First-principles data

formula & system & method & remark & hydrostatic strain-induced shift in formation energy for charge state q = 0 at ΔV/V = -1.5% [meV] & hydrostatic strain-induced shift in formation energy for charge state q = 0 at ΔV/V = +1.5% [meV] & formation energy at +2% (001) biaxial strain relative to the unstrained crystal, q = 0 [meV] & change in defect formation energy at -1% strain under uniaxial stress along [100] for charge state 0, most favorable orientation [meV] & change in defect formation energy at +1% strain under uniaxial stress along [100] for charge state 0, most favorable orientation [meV] \\
\hline
gallium mononitride & Ir atom occupying a Ga lattice site (Ir$_{Ga}$), ground-state structure at each charge state q & HSE06 hybrid DFT & not checked against measurements & 87 & -84 & -326 & 38 & -71 \\